Compound; Space group; Case; Theory; Remark; Result
MgF2(110); -; reaction Mg* + 2 F* + Al(CH3)3(g) → Mg vacancy + MgF(CH3)(g) + AlF(CH3)2(g) at a top Mg atom (originally bonded to 5 F), 1.58 nm² cell; rev-vdW-DF2//r2SCAN+rVV10; r2SCAN+rVV10 missed its lab check on which materials etch; ΔE_overall per atom removed 5.28 eV
α-MoSi₂; I4/mmm, no. 139; Si-site Al (AlSi); DFT-r2SCAN; not checked against measurements; "relaxation volume ΔV_rel 1.9 Å³; rate of change of formation energy with (001) in-plane biaxial tensile strain 19 meV/%; slope of defect formation energy vs. axial tensile strain, uniaxial stress in the [100] direction 7 meV/%"
gas-phase reaction Al(CH3CH(CH3)O)(CH3)2 + Si(NH2)4 → Al(NHSi(NH2)3)(CH3)2 + CH3CH(CH3)OH; -; "second reactant: a molecular model of an amino group; surface modeled: silicon nitride"; ωB97X-D3(BJ); -; "R_Al–O (reacting bond in reactant 1) 1.70 Å; Mayer bond order of the reacting Al-O bond in the first reactant 1.14; Hirshfeld atomic charge on aluminum in reactant 1 0.61 e; length of the reacting H–N bond in the second reactant 1.01 Å; MBO of the reacting H–N bond in reactant 2 0.95"
amorphous InGaZnO4 with 6.9 OH per nm²; -; "reaction O-Zr(NEtMe)3* + H2O → O-Zr(NEtMe)2(OH)* + HNEtMe (co-reactant's ligand exchange; following O-H* + Zr(NEtMe)4 → O-Zr(NEtMe)3* + HNEtMe; the grafted Zr is bonded to one O and one OH of the surface), 1.16 nm² cell"; r2SCAN+rVV10; "this method missed its lab check on barriers; a barrierless path may exist; a lower path may exist; one patch of a glass that a learned potential made"; "activation barrier relative to the adsorbed state 0.28 eV; saddle-point energy relative to the separated reactants -0.84 eV; activation energy of the reverse reaction starting from the adsorbed products 0.96 eV; energetic span δE, max(E_j − E_i) with state j after state i, desorption included 0.70 eV"
bare W(110) slab; -; "reaction [C2H6N]* + HfCp2Cl2 → Cl* + [C2H6N]Hf(C5H5)2Cl (HfCp2Cl2 = dichlorobis(cyclopentadienyl)hafnium) at a full inhibitor layer of bis(dimethylamino)dimethylsilane (bound by SiMe2(NMe2)2 → SiC4H12N* + C2H6N*; 1.3 per nm²), lateral cell area 1.48 nm², under 10 Pa of gas"; transition-state theory on r2SCAN+rVV10; "not checked against measurements; from a constrained structure, not a true saddle; with estimated vibrations"; "log10(A / s⁻¹) for the reaction from the adsorbed state at 250 °C 12.0; log k (base 10, k in s⁻¹) for the surface reaction from the adsorbed state at 250 °C -4.6"
electron-impact ion-pair formation of Cu⁺ and S⁻ from gas-phase CuS; -; -; r2SCAN-D4//ωB97X-D3(BJ); not checked against measurements; E_th (thermochemical, 0 K) 9.32 eV
Li₂CuSn; F4̄3m, no. 216; relaxed using the r2SCAN functional; r2SCAN + SOC + Boltzmann transport with a constant relaxation time; the same calculation in r2SCAN missed its lab check on Hall coefficients for a constant mean free path; normal Hall coefficient at 295 K (low field, negative for n-type conduction) 1.79 ×10⁻¹⁰ m³/C
polar orthorhombic (Pca21) ZrO₂ with Sc on 6.25% of the cation sites and compensating vacancies on 1.56% of the O sites; -; (001) film, biaxial strain ε = -3%, one quasi-random cation arrangement in a Zr₃₀Sc₂O₆₃ cell; r2SCAN+rVV10; -; "cell volume per cation 32.56 Å³; avg. polar displacement of anions vs. ideal fluorite lattice sites 0.294 Å; σ_∥ (mean in-plane stress, tensile positive) -14.7 GPa"
OH⁻ attack on a SiH₃-GeH₃ cluster representing SiGe with Si–Ge bond rupture in aqueous medium; -; with 3 extra explicit water molecules and 1 M etchant, via an associative route; ωB97M-V/C-PCM//B3LYP-D4; "this method missed its lab check; ωB97M-V's barriers for Ge and SiGe are far above those from measured etch rates"; "Δ‡G at 25 °C (greatest increase from the reactants or any preceding local minimum) 45.9 kJ/mol; log10 of the Eyring rate constant per bond (s⁻¹) at 25 °C and 1 M etchant 4.8"
interstitial fluorine in amorphous indium gallium zinc oxide (In:Ga:Zn = 2:1:3); -; fluoride site at q = -1, F–Zn bond lengths 2.00 and 2.23 Å, Fermi level at the CBM, referenced to ½F₂; HSE06 (relaxed in HSE06); "a learned potential made the glass; not checked against measurements; one site in one model"; formation energy in charge state -1 -2.96 eV
TiN(001)/a-HfO₂/TiN(001) MIM structure with 5.2 added oxygen atoms per nm²; -; "O atom (bonded to 4 Hf at 2.19 to 2.32 Å; 3.4 Å from the defect's centre; 4.9 Å into the amorphous HfO2 from the electrode's outer plane) at N on O's site (2.1 Å into the amorphous HfO2 from the electrode's outer plane) in a stack"; PBEsol ΔSCF on r2SCAN geometries; "atoms' shifts narrowly missed their lab check; one small model of the interface; the stack has a lower, rebuilt form; the oxide's binding energies are probably too high"; XPS binding energy of O 1s with respect to the Fermi level, calibrated to a single experimental line 530.22 eV
gas-phase dissociation BCpCl2 → BCl2 + Cp; -; -; CCSD(T)//ωB97X-D3(BJ); not checked against measurements; energy required to break the bond at T = 0 K 3.69 eV
a free-standing (010) film of 6 cation layers cut from non-polar orthorhombic (Pbcn) Hf0.5Zr0.5O2; -; indexed on a 4.9 × 5.7 × 5.2 Å cell, Hf and Zr in alternate planes, with 2 H2O taken up on each face per 26 Å² cell; HSE06 on r2SCAN+rVV10 geometries; "not checked against measurements; it may have no barrier to the lower form; sensitive to the arrangement of H; only metastable; the k-mesh can miss a band edge"; "depth of the bulk conduction band minimum below the higher of the two surface vacuum levels 1.31 eV; electron affinity measured from the bulk E_C to the lower of the two surface vacuum levels 0.73 eV"
wurtzite GaN; P63mc; interstitial Co, charge +1, spin 1, about C3v symmetry, nucleus: Co with 6 N at 2.13 to 2.41 Å and 6 Ga at 2.26 to 2.56 Å, part of the defect and with the most spin; PBEsol on HSE06 geometries; -; N↑ − N↓ in the atom's Voronoi cell 1.676 electrons
gas-phase dissociative ionization e⁻ + SnH3(NHMe) → SnH3 + NHMe⁺ (rearranged) + 2 e⁻; -; -; PBE0-D3(BJ)//ωB97X-D3(BJ); not checked against measurements; E_th (thermochemical, 0 K) 8.77 eV
HF* → F* + H* on O-precovered Ru(0001) (9.8 O/nm²); -; surface cell area 1.02 nm²; optB88-vdW//rev-vdW-DF2; "the same calculation in rev-vdW-DF2 missed its lab check on clean surfaces' barriers; it binds differently on the clean surface"; change in transition-state energy from the clean surface, with both energies relative to the gas 0.36 eV
gas-phase DEA channel SbH₂(SiH₃) + e⁻ → SbH₂ + SiH₃⁻; -; -; r2SCAN-D4//ωB97X-D3(BJ); not checked against measurements; E_th (thermochemical, 0 K) 1.04 eV
monoclinic polymorph of HfO₂ (space group P21/c); -; lattice-matched to the polar phase's (011) plane under +1% biaxial strain, in its own preferred orientation by energy; DFT (LDA); not checked against measurements; energy relative to the polar orthorhombic Pca2_1 film 77.1 meV per formula unit
amorphous multicomponent oxide with In, Ga and Zn cations in a mole ratio of 4:1:1; -; "O atom (bonded to 2 In and 1 Ga; 3.12 Å from the defect) at an O vacancy holding one H (charge +1; as H on metal; the missing O was bonded to 3 In and 1 Ga; nearest metals In at 2.2 Å, In at 2.2 Å, In at 2.3 Å, Ga at 2.4 Å and In at 3.1 Å)"; DFT-r2SCAN; "not checked against measurements; a learned potential made the glass; without the cell's charged background, about 0.2 eV higher per unit of positive charge; with the core hole its sign may differ"; "initial-state O 1s core-level shift (CLS) from the mean O binding energy in the defect-free film -0.07 eV; initial-state O 1s core-level binding energy shift relative to the same atom in the defect-free structure 0.12 eV"
Rh; Fm3̄m, no. 225; freestanding 0.67 nm (110) film, 5 atomic layers thick, top surface covered by an ordered nitrogen overlayer at 9.8 atoms nm⁻², T = 300 K, current ∥ [11̄0]; PBEsol on rescaled r2SCAN geometries; "not checked against measurements; functionals differ widely on its moments"; "Sharvin conductance per width G_Sh/W at a Fermi-level offset of -0.2 eV 13.8 G₀/nm; Sharvin conductance per width G_Sh/W at a Fermi-level offset of -0.1 eV 12.7 G₀/nm; Sharvin conductance per width G_Sh/W at a Fermi-level offset of +0.1 eV 12.3 G₀/nm; Sharvin conductance per width G_Sh/W at a Fermi-level offset of +0.2 eV 11.9 G₀/nm"
oxygen vacancy in 5:1:3 amorphous In-Ga-Zn oxide (In:Ga:Zn cation ratio); -; averaged over 3 O sites, each coordinated by 2 In, 1 Ga and 1 Zn; DFT-HSE06; "a learned potential made the glass; not checked against measurements; the RPA puts such levels lower in energy; leaves out sites that trap nothing; some of its traps are shallow in r2SCAN, and may ionise in a larger cell"; "(0/+2) transition level below the conduction band -0.41 eV; trap depth of ε(+2/0) below the CBM, no hop between the two charge states -0.17 eV"
Sc/F co-substituted polar orthorhombic ZrO₂, Sc at 12.5% of the cation sublattice and F at 6.25% of the anion sublattice; -; fully relaxed, single Zr₂₈Sc₄O₆₀F₄ SQS; r2SCAN+rVV10; -; "average dynamical charge of Sc, Born (transverse) 3.98 e; average dynamical charge of Zr, Born (transverse) 5.30 e; average dynamical charge of O, Born (transverse) -2.64 e; average dynamical charge of F, Born (transverse) -1.53 e"
gas-phase reaction Al(tBu)Cl2 → AlCl2 + tBu; -; -; PBE0-D3(BJ); not checked against measurements; "bond dissociation energy at 298 K (as an enthalpy) 274.0 kJ/mol; ΔS of reaction at T = 298 K and p = 1 bar 175 J/(mol K)"
one Bi atom on free-standing monolayer 1H-MoSe2 with one Se vacancy in the upper face; -; where it lands from above; r2SCAN+rVV10; -; "net Bader charge of Bi 0.22 e; m_Hirshfeld(Bi) 0.17 Bohr magnetons; total magnetization 1 Bohr magnetons; closest Bi–Mo distance 2.86 Å"
non-crystalline SiO₂ with 4.1 surface OH groups per square nanometer; -; "reaction O-H* + MoO2Cl2 → O-MoO2Cl* + HCl at a full inhibitor layer of acetic acid (bound by AcOH + OH* → C2H3O2* + H2O; 3.4 per nm²), lateral cell area 1.45 nm², under 10 Pa of gas"; transition-state theory on ωB97M-V//r2SCAN+rVV10; "not checked against measurements; one patch of a glass that a learned potential made; the slab has a lower form; with estimated vibrations"; "Arrhenius parameter E_a for the rate constant from the adsorbed state at 400 °C 1.42 eV; log k (base 10, k in s⁻¹) for the surface reaction from the adsorbed state at 400 °C 2.6; log10 of the reverse rate constant in s⁻¹ at 400 °C 7.7; log10 of the reactive sticking coefficient at 400 °C -9.3"
bare alpha-Al₂O₃ (0001); -; "N atom (in C4H12NSi; bonded to 2 C and Si, and to Al of the surface) of reacted SiH3(NEt2) (split into C4H12NSi (on Al and O) and H (on Al)), adsorbed at an areal density of 0.73/nm²"; r2SCAN ΔSCF on r2SCAN+rVV10 geometries; "its lab check passed, but had no case like this; other products may be lower"; N 1s core-level binding energy (CLBE, from the surface's pre-adsorption vacuum level, aligned to one measured peak) 404.45 eV
TaC; Fm3̄m, no. 225; W randomly substituted for Ta, 6% of Ta sites, equivalent to 2.9 per 100 total lattice sites; DFT-PBEsol; -; "typical W–W nearest-neighbor distance 4.75 Å; typical nearest-neighbor distance from W to Ta 3.09 Å; typical nearest-neighbor distance from W to C 2.19 Å; typical Ta–Ta nearest-neighbor distance 3.12 Å; typical nearest-neighbor distance from Ta to C 2.21 Å; typical C–C nearest-neighbor distance 3.13 Å"
dissociative electron capture by gaseous C₂F₅CN to give CF₂CF₂CN + F⁻; -; parent molecule: pentafluoropropionitrile; CCSD(T)//ωB97X-D3(BJ); not checked against measurements; E_th (thermochemical, 0 K) 2.00 eV
wurtzite ZnO; P63mc; Li on Zn's site; DFT-HSE06; "a lower state may be missing; a further charge may be stable; not checked against measurements"; "upper limit of the stable charge-state range 0.00 e; lowest stable net charge -1 e"
an O vacancy in amorphous In-Ga-Zn oxide (In:Ga:Zn = 1:1:4); -; 156-atom sample no. 3, Fermi level at the conduction band minimum, against ½O2; HISS; "a learned potential made the glass; not checked against measurements; the highest saddle's energy is only estimated"; formation plus migration energy for long-range diffusion, from the lowest-energy site, charge state +2 5.00 eV
gas-phase dissociation Ga(EtCp)Me2⁺ (rearranged) → Ga(EtCp)Me + CH3⁺; -; -; ωB97M-V//ωB97X-D3(BJ); not checked against measurements; dissociation energy at 0 K 5.53 eV
Cu substituting for Si at the coincidence interface of Si-terminated CoSi2(111) with Ta-terminated WC-type TaN(0001); -; substituting for Si 1.2 Å from the interface plane, one solute atom per 0.86 nm², matched at 7:12 surface cells, rotated by 10.9°, TaN strained by -2.2% and -2.2%; DFT-r2SCAN; "not checked against measurements; an idealized interface, with no sites tried inside the TaN"; solute binding energy relative to a substitutional site in bulk CoSi₂, negative if bound -0.70 eV